Simulation summary

CdTiSi2O7 (C2, no. 5), at the lattice parameters of CdZrSi2O7 by v2-sregTM -> optical transition energy (median) 7.170 eV
Cu5PO4Te (P4/nmm, no. 129) by r²SCAN+D4 (remark: doubtful) -> average ε∞ 8.507, direction-averaged n(0) 2.917